Computed values

interstitial H in the Cu(111) subsurface, weakest-bound of 8 H_ads per cell (15.8 nm⁻²) taken to its lowest-energy site with depth between 2.15 and 4.3 Å, the rest remaining H_ads | RPBE on rescaled rev-vdW-DF2 geometries (remark: the same calculation in rev-vdW-DF2 missed its lab check on pure metals) | relative energy (on-surface hydrogen taken as zero) 0.37 eV
subsurface interstitial H under the Si-terminated C54-TiSi2(111) surface, axes a < b < c, the most weakly bound atom of an adsorbed layer of 10.3 H atoms/nm² (7 per cell), with the others left on the surface, most stable site up to 2.15 Å deep | BEEF-vdW on rescaled rev-vdW-DF2 geometries (remark: the same calculation in rev-vdW-DF2 missed its lab check on pure metals; the clean surface is partly reconstructed; the layer reconstructs the surface, and other reconstructions may be lower) | relative energy (on-surface hydrogen taken as zero) 0.70 eV